First-principles data

According to HSE06 hybrid DFT, a substitutional I dopant (I(Ge)) in diamond-cubic germanium (charge state +1) (remark: rough, as its electronic state depends on the k-points) has an I-Ge bond length (4 nearest Ge atoms) of 2.86 Å.